We ran HSE06 hybrid DFT on As on Hf's site in monoclinic HfO2 [P21/c] (net spin 1 μB at charge 0 and 0 μB at charge -1) (remark: one charge is never the lowest (negative U); the host also self-traps holes; such values missed their lab check) and found that its spectral width of the emission at T = 0 K (h⁺ capture, initial q = -1) is 0.49 eV. We ran DD-r²SCAN on Mg on Si's site next to a vacancy of N in β-Si3N4 [P63/m] (on the N site with 3 Si neighbours at a mean 1.74 Å, net spin 1 μB at charge -2 and 0 μB at charge -3) (remark: the pair isn't bound at some charges; such values missed their lab check) and found that its spectral width of the emission at T = 0 K (h⁺ capture, initial q = -3) is 0.58 eV. When a defect pair of a C-on-Si antisite and a H interstitial defect (C_Si–H_i) in 4H-silicon carbide (at the k site of Si, total magnetic moment 1 μ_B for q = 0 and 0 μ_B for q = -1) is calculated with r2SCAN meta-GGA (remark: such values missed their lab check), the spectral width of the emission at T = 0 K (h⁺ capture, initial q = -1) is 0.37 eV. When a defect pair of a single vacancy and a H interstitial defect (V_Si–H_i) in silicon (M_tot = 0 μ_B at q = +1, M_tot = 1 μ_B at q = 0) is calculated with HSE06 hybrid DFT (remark: such values missed their lab check), the emission bandwidth at 0 K for electron capture by a center of charge +1 is 0.12 eV.